one adsorbed Mo atom on a (110)-oriented Ta substrate compressed by 3% along both in-plane directions / transition-state theory on RPBE with r2SCAN+rVV10's prefactor (remark: not checked against measurements) / hop frequency per pathway in the easiest direction at 25 °C: 1000 s⁻¹ / hop frequency per pathway in the easiest direction at 100 °C: 82000 s⁻¹ / hop frequency per pathway in the easiest direction at 250 °C: 1.2e+07 s⁻¹ / hop frequency per pathway in the easiest direction at 400 °C: 1.9e+08 s⁻¹
hcp Zr (11-22)[1-100] symmetric tilt grain boundary / r2SCAN meta-GGA (remark: r2SCAN puts another bulk phase lower; a lower structure may exist; the boundary is a wide layer) / radius of the largest interstitial hole, to the nearest nucleus: 2.27 angstrom
rutile magnesium fluoride, point defect B_Mg / r2SCAN meta-GGA / B–F nearest-neighbour bond length for charge -1: 1.44 angstrom / off-centre displacement of the B atom at charge -1: 1.47 angstrom
polar orthorhombic (Pca21) HfO2 with Sr on 3.12% of the cation sites and compensating vacancies on 1.56% of the O sites, (001) film at 0% biaxial strain, one quasi-random Hf31SrO63 cell, uniform polarization reversal through the tetragonal structure / DFT-LDA (remark: not checked against measurements; the tetragonal structure is distorted) / ΔEsw (switching barrier): 68.7 meV per formula unit / total energy change on polarization reversal with the dopant configuration frozen: 27.8 meV per formula unit / c-axis spontaneous polarization, half the polarization change on switching: 51.9 μC cm⁻²
h-BN (P63/mmc), vacancy of B next to a vacancy of N, at the measured lattice, charge -1, spin 1/2, about C2v symmetry, nucleus: B with 3 N at 1.40 to 1.50 Å, 1.4 Å from the atom with the most spin, mean of 2 alike / HSE06 hybrid DFT (remark: in a test radical the isotropic part was over 25% off the all-electron value) / ¹¹B Fermi contact term A_iso: 13.1 MHz / axial part b of the boron-11 hyperfine tensor (where A∥ = a + 2b): 5.26 MHz
5-atom cluster of silver on an α-cristobalite SiO2(101) slab terminated with 4.9 single silanols nm⁻², lowest-lying isomer found, unreacted with the support / DFT (PBEsol) (remark: the same calculation in r2SCAN+rVV10 missed its lab check; the flat form isn't level) / energy per atom to break the cluster up completely into isolated adatoms on the surface: 1.38 eV / ΔE per atom relative to bulk metal: 1.48 eV / per-atom atomisation energy of the adsorbed cluster into gas-phase atoms, leaving the clean slab: 1.61 eV / ΔE of fission into supported clusters of size 3 and 2: 1.39 eV
Sn–W pair (neutral atoms, isolated), lowest electronic state found, relative to the separated-atom limit / scalar-relativistic PBE0 (remark: not checked against measurements; lacks spin-orbit coupling, which matters here) / interaction potential at an internuclear distance of 1.1 Å: 182.8 eV / interaction potential at an internuclear distance of 1.2 Å: 120.4 eV / interaction potential at an internuclear distance of 1.3 Å: 79.45 eV / interaction potential at an internuclear distance of 1.4 Å: 52.65 eV / interaction potential at an internuclear distance of 1.5 Å: 34.50 eV / interaction potential at an internuclear distance of 1.6 Å: 22.41 eV
dissociation of SiOC(CF3)(CHC(CF3)(O))* into hfac* and Si* on Rh(111), hfac: hexafluoroacetylacetonate / rev-vdW-DF2 / O–Si distance in the transition state, breaking bond: 2.56 angstrom / transition-state imaginary-mode wavenumber with immobile slab atoms, sign dropped: 86 cm^-1 / net Bader charge on the adsorbate in the activated complex: -0.25 e / ΔE_ZPE‡ for the forward reaction: -0.03 eV
a-InGaZnO (In:Ga:Zn = 10:1:1), O atom (of a hydroxyl; neighbours In at 2.13 Å (which has 6 O), In at 2.25 Å (6 O), In at 2.34 Å (6 O); H at 1.008 Å; 1.01 Å from the defect) at interstitial H (charge +1; as a hydroxyl; nearest metals Zn at 2.2 Å, In at 2.6 Å, In at 2.7 Å, In at 2.8 Å and In at 2.9 Å) / r2SCAN with half a core hole (remark: such values missed their lab check; a learned potential made the glass) / O K-edge XAS onset shift vs. the same atom in the defect-free structure: 1.93 eV / change in oxygen K-edge X-ray absorption centroid energy from that of the same atom without the defect: 1.69 eV
cubic boron arsenide (No. 216), point defect C_i, net charge +1, 1 unpaired e⁻, 1E20 defects/cc, free-carrier scattering omitted / HSE06 (partly with r2SCAN force constants) + T-matrix and Boltzmann transport (remark: the same calculation in r2SCAN missed its lab check on dopants that give free carriers; leaves out scattering by the defect's spin or reorientation; from a small supercell, whose images affect the defect strongly) / relative reduction in κph (300 K): 90 % / added lattice thermal resistivity Δ(1/κL) at room temperature: 5.5 m K/kW
gaseous HfCp, name: (cyclopentadienyl)hafnium / ωB97X-D3(BJ) / shortest Hf–C bond length (central atom to ligand): 2.431 angstrom / longest Hf(center)–C(ligand) distance: 2.537 angstrom
elementary step RuCl4* + AlH3* → AlH3Cl* + RuCl3* on Al-terminated RuAl(100) / optB88-vdW//rev-vdW-DF2 (remark: this method puts whole depositions too far uphill; a bond is so stretched that an adsorbate may be little more than its pieces) / ΔE_rxn (species adsorbed separately): -0.64 eV